First-principles data

the gas-phase ligand metathesis Sb(N(CH₃)₂)3 + SiH₂Cl₂ ⟶ Sb(N(CH₃)₂)2Cl + SiH₂ClN(CH₃)₂ was studied in transition-state theory with Eckart tunneling on PBE0-D3(BJ)//ωB97X-D3(BJ) (remark: not checked against measurements; part of the path wasn't followed, so the barrier may be higher; a lower saddle may exist; overstated, as the saddle lies below the reactants), where its log10 k_HPL at 100 °C (k in cm³/molecule/s) equals -17.8, its log10 k_HPL at 200 °C (k in cm³/molecule/s) equals -17.5, its log10 k_HPL at 300 °C (k in cm³/molecule/s) equals -17.3 and its log10 k_HPL at 400 °C (k in cm³/molecule/s) equals -17.1.

Within transition-state theory with Eckart tunneling on PBE0-D3(BJ)//ωB97X-D3(BJ), the gas-phase protolysis YCp3 + HCl → YCp2Cl + CpH (remark: the same calculation in ωB97M-V missed its lab check on rates; overstated, as the saddle lies below the reactants) is found to have a log10 k_HPL at 100 °C (k in cm³/molecule/s) of -10.6, a log10 k_HPL at 200 °C (k in cm³/molecule/s) of -11.0, a log10 k_HPL at 300 °C (k in cm³/molecule/s) of -11.2 and a log10 k_HPL at 400 °C (k in cm³/molecule/s) of -11.4.

the gas-phase protolysis WBr5 + PH3 → W(PH2)Br4 + HBr was studied in transition-state theory with Eckart tunneling on PW6B95-D3(BJ)//ωB97X-D3(BJ) (remark: the same calculation in ωB97M-V missed its lab check on rates; strong spin-orbit coupling is left out), where its log10 k_HPL at 100 °C (k in cm³/molecule/s) equals -23.0, its log10 k_HPL at 200 °C (k in cm³/molecule/s) equals -21.1, its log10 k_HPL at 300 °C (k in cm³/molecule/s) equals -19.8 and its log10 k_HPL at 400 °C (k in cm³/molecule/s) equals -18.9.

Within transition-state theory with Eckart tunneling on r²SCAN-D4//ωB97X-D3(BJ), the gas-phase silylation GaF3 + SiHCl3 → Ga(SiCl3)F2 + HF (remark: not checked against measurements) is found to have a log10 k_HPL at 100 °C (k in cm³/molecule/s) of -28.9, a log10 k_HPL at 200 °C (k in cm³/molecule/s) of -25.8, a log10 k_HPL at 300 °C (k in cm³/molecule/s) of -23.8 and a log10 k_HPL at 400 °C (k in cm³/molecule/s) of -22.3.

Within transition-state theory with Eckart tunneling on PBE0-D3(BJ)//ωB97X-D3(BJ), the homogeneous gas reaction B(CH₃)₃ + OH → B(CH₂)(CH₃)₂ + H₂O (abstraction route) is found to have a log10 k_HPL at 100 °C (k in cm³/molecule/s) of -10.7, a log10 k_HPL at 200 °C (k in cm³/molecule/s) of -11.0, a log10 k_HPL at 300 °C (k in cm³/molecule/s) of -11.1 and a log10 k_HPL at 400 °C (k in cm³/molecule/s) of -11.2.

the protolysis reaction MoI₄(g) + HN(CH₃)₂(g) → Mo(N(CH₃)₂)I3(g) + HI(g) was studied in transition-state theory with Eckart tunneling on PBE0-D3(BJ)//ωB97X-D3(BJ) (remark: the same calculation in ωB97M-V missed its lab check on rates), where its log10 k_HPL at 100 °C (k in cm³/molecule/s) equals -16.9, its log10 k_HPL at 200 °C (k in cm³/molecule/s) equals -16.2, its log10 k_HPL at 300 °C (k in cm³/molecule/s) equals -15.7 and its log10 k_HPL at 400 °C (k in cm³/molecule/s) equals -15.4.

the gas-phase reaction WF6 + Si(OH)(OSiH3)3 → W(OH)F5 + SiF(OSiH3)3 (second reactant: a molecular model of a lone silanol; surface modeled: silica) was studied in transition-state theory with Eckart tunneling on ωB97M-V//ωB97X-D3(BJ) (remark: not checked against measurements; a lower saddle may exist), where its log10 k_HPL at 100 °C (k in cm³/molecule/s) equals -25.1, its log10 k_HPL at 200 °C (k in cm³/molecule/s) equals -23.4, its log10 k_HPL at 300 °C (k in cm³/molecule/s) equals -22.2 and its log10 k_HPL at 400 °C (k in cm³/molecule/s) equals -21.4.

Within transition-state theory with Eckart tunneling on PBE0-D3(BJ)//ωB97X-D3(BJ), the gas-phase protolysis SiH(N(CH3)2)3 + HBr → SiBr(N(CH3)2)3 + H2 (remark: the same calculation in ωB97M-V missed its lab check on rates) is found to have a log10 k_HPL at 100 °C (k in cm³/molecule/s) of -25.9, a log10 k_HPL at 200 °C (k in cm³/molecule/s) of -23.2, a log10 k_HPL at 300 °C (k in cm³/molecule/s) of -21.4 and a log10 k_HPL at 400 °C (k in cm³/molecule/s) of -20.1.

Within transition-state theory with Eckart tunneling on PBE0-D3(BJ)//ωB97X-D3(BJ), the gas-phase ligand exchange ReCl5 + SiH3N(CH3)2 → Re(N(CH3)2)Cl4 + SiH3Cl (remark: not checked against measurements; overstated, as the saddle lies below the reactants; strong spin-orbit coupling is left out) is found to have a log10 k_HPL at 100 °C (k in cm³/molecule/s) of -15.8, a log10 k_HPL at 200 °C (k in cm³/molecule/s) of -15.9, a log10 k_HPL at 300 °C (k in cm³/molecule/s) of -15.9 and a log10 k_HPL at 400 °C (k in cm³/molecule/s) of -15.9.

Within transition-state theory with Eckart tunneling on PBE0-D3(BJ)//ωB97X-D3(BJ), the protolytic elimination of CH₄ from Ta(CH₃)₃Cl₂ + CH₃CH₂OH to form Ta(CH₃CH₂O)(CH₃)₂Cl₂ in the gas phase (remark: the same calculation in ωB97M-V missed its lab check on rates) is found to have a log10 k_HPL at 100 °C (k in cm³/molecule/s) of -19.4, a log10 k_HPL at 200 °C (k in cm³/molecule/s) of -18.6, a log10 k_HPL at 300 °C (k in cm³/molecule/s) of -18.1 and a log10 k_HPL at 400 °C (k in cm³/molecule/s) of -17.6.

the ligand-exchange pathway from MoO₂F₂ + SiH(CH₃)₃ to MoH(O)₂F + SiF(CH₃)₃ in the gas phase was studied in transition-state theory with Eckart tunneling on r²SCAN-D4//ωB97X-D3(BJ) (remark: not checked against measurements), where its log10 k_HPL at 100 °C (k in cm³/molecule/s) equals -21.0, its log10 k_HPL at 200 °C (k in cm³/molecule/s) equals -19.7, its log10 k_HPL at 300 °C (k in cm³/molecule/s) equals -18.8 and its log10 k_HPL at 400 °C (k in cm³/molecule/s) equals -18.2.

the gas-phase abstraction Rh(C2H4)2(acac) + O → Rh(CH3C(O)CHC(CH2)O)(C2H4)2 + OH (acac: acetylacetonate) was studied in transition-state theory with Eckart tunneling on PW6B95-D3(BJ)//ωB97X-D3(BJ) (remark: not checked against measurements), where its log10 k_HPL at 100 °C (k in cm³/molecule/s) equals -12.5, its log10 k_HPL at 200 °C (k in cm³/molecule/s) equals -12.4, its log10 k_HPL at 300 °C (k in cm³/molecule/s) equals -12.2 and its log10 k_HPL at 400 °C (k in cm³/molecule/s) equals -12.1.

the ligand-exchange pathway from GeH₄ + Al(C₂H₅)₃ to GeH₃CH₂CH₃ + AlH(C₂H₅)₂ in the gas phase was studied in transition-state theory with Eckart tunneling on r²SCAN-D4//ωB97X-D3(BJ) (remark: not checked against measurements), where its log10 k_HPL at 100 °C (k in cm³/molecule/s) equals -28.0, its log10 k_HPL at 200 °C (k in cm³/molecule/s) equals -25.0, its log10 k_HPL at 300 °C (k in cm³/molecule/s) equals -23.1 and its log10 k_HPL at 400 °C (k in cm³/molecule/s) equals -21.7.

Within transition-state theory with Eckart tunneling on PW6B95-D3(BJ)//ωB97X-D3(BJ), the gas-phase ligand exchange WOF4 + SiH2I2 → WOF3I + SiH2FI (remark: not checked against measurements) is found to have a log10 k_HPL at 100 °C (k in cm³/molecule/s) of -21.4, a log10 k_HPL at 200 °C (k in cm³/molecule/s) of -20.0, a log10 k_HPL at 300 °C (k in cm³/molecule/s) of -19.1 and a log10 k_HPL at 400 °C (k in cm³/molecule/s) of -18.4.

Within transition-state theory with Eckart tunneling on PBE0-D3(BJ)//ωB97X-D3(BJ), the gas-phase abstraction MoH2(EtCp)2 + OH → MoH2(cyclo[C(CHCH3)CHCHCHCH])(EtCp) + H2O (remark: not checked against measurements; overstated, as the saddle lies below the reactants) is found to have a log10 k_HPL at 100 °C (k in cm³/molecule/s) of -9.3, a log10 k_HPL at 200 °C (k in cm³/molecule/s) of -9.2, a log10 k_HPL at 300 °C (k in cm³/molecule/s) of -9.3 and a log10 k_HPL at 400 °C (k in cm³/molecule/s) of -9.5.

Within transition-state theory with Eckart tunneling on PW6B95-D3(BJ)//ωB97X-D3(BJ), the gas-phase oxidative addition Mo(EtCp)2 + HCl → MoH(EtCp)2Cl (remark: the same calculation in ωB97M-V missed its lab check on rates; needs a change of spin, so may be far slower; may be far slower at low pressure) is found to have a log₁₀ k∞ at 100 °C (triplet PES, k∞ in cm³ molec⁻¹ s⁻¹) of -13.3, a log₁₀ k∞ at 200 °C (triplet PES, k∞ in cm³ molec⁻¹ s⁻¹) of -13.3, a log₁₀ k∞ at 300 °C (triplet PES, k∞ in cm³ molec⁻¹ s⁻¹) of -13.3 and a log₁₀ k∞ at 400 °C (triplet PES, k∞ in cm³ molec⁻¹ s⁻¹) of -13.3.